Calculated properties

At the RPBE ΔSCF on r2SCAN+rVV10 geometries level, a surface Ta atom (bonded to 10 Ta, and to Cl of the adsorbate; level with the adsorbate-free surface's top heavy atom; one of 6 alike) beside intact adsorbed HfCl4 on clean Ta(110) (coverage 0.81 per nm²) (remark: its lab check passed, but had no case like this; partly dissociated, with a bond stretched by over 18%) shows a core-level Ta 4f7/2 binding energy (from the Fermi level, calibrated to one measured line) of 22.08 eV and a core-level Ta 4f7/2 binding-energy shift (relative to the substrate's own line) of 0.51 eV.